DFT results

1. PtSe₂Br₂ (C2/m, no. 12), 2D sheet, 1 layer: optB88-vdW (remark: doubtful: it includes the strain energy of another functional's geometry) ΔHf -0.4 eV/atom
2. La2YScO6 (Pm), Sr substituting for La (site 2 of 2), 1 in 8: HSE06 hybrid DFT theoretical largest energy gap near the Fermi level 4.972 eV, theoretical ε(lowest unoccupied) − ε(highest occupied) 0.000 eV, net μ_spin per cell 1 Bohr magnetons, highest spin magnetic moment among all atomic sites 0.179 Bohr magnetons
3. MnSn (P6/mmm, no. 191): HSE06 hybrid DFT electronic density of states near the Fermi level (within about 0.2 eV) 0.378 states/eV per atom, spin polarization P close to the Fermi level -17.15 %, highest spin magnetic moment among all atomic sites 3.868 Bohr magnetons
4. Sr₂UCu₂S₅(010) surface (C2/m, no. 12), 7.8 Å film: HSE06 hybrid DFT theoretical VBM–CBM gap 0.8 eV
5. MnFe₃Co (Imm2, no. 44): HSEsol (remark: doubtful: the result may owe much to the strain of another method's geometry) magnetic moment 2.7 μB per atom
6. CdIn₂S₂Se₂ (C2, no. 5), neutral In monovacancy (site 1 of 2), 35-atom cell, from the pure elements: r2SCAN meta-GGA E_f 5.5 eV
7. CaZnTeO₅ (C2/c, no. 15), substitutional Ga impurity at the Zn site, 1 in 4: PET-OMat-S (machine-learned potential) substitutional energy -0.7 eV
8. Ag₂Cu₄AsPS₈ (Pm, no. 6): GGA-PBEsol onset of the high-absorption region (α ≥ 10/μm) 1.733 eV, reflectance at 589 nm 32.27 %, refractive index n (λ = 589 nm) 3.455, imaginary refractive index (589 nm) 0.746, refractive index n (λ = 193 nm) 2.274, imaginary refractive index (193 nm) 1.594